Computed values

1. BiSb₃Te₃ (R3̄m), neutral vacant Te site (Va_Te): r2SCAN+D4 net magnetic moment of the vacancy supercell relative to the pristine supercell 0.00 μB
2. (001)-oriented CuIn₃₂As₇P₂₄ surface (Cmm2): r2SCAN+rVV10 surface energy γ 1.01 J m-2
3. La₂Ti₂O₇ (lanthanum dititanate) (Cmc2₁): HSE06 (on a learned potential's structures, which DFT didn't relax again where its forces were small, with any size correction from that potential's own relaxations, and in HSE06's lattice) (remark: here with no correction for the supercell's size) O vacancy migration barrier for 3D diffusion (HSE06) 1.77 eV
4. RbInTe₂ (I4/mcm): r2SCAN+rVV10 bulk modulus B0 21 GPa